{"formula": "Lu2Fe3Ga", "sg": "No. 194", "xc": "r²SCAN", "largest local moment [μ_B]": 2.57, "saturation magnetic polarisation J_s [T]": 0.00, "magnitude of the spin polarization at the Fermi level [%]": 0.0, "ferromagnetic stabilization energy relative to the lowest competing magnetic order [meV per magnetic atom]": -47}
{"formula": "Cs2Co3Cl8", "sg": "No. 65", "xc": "r2SCAN+U+rVV10", "largest local moment [μ_B]": 2.65, "saturation magnetic polarisation J_s [T]": 0.00, "ferromagnetic stabilization energy relative to the lowest competing magnetic order [meV per magnetic atom]": -64}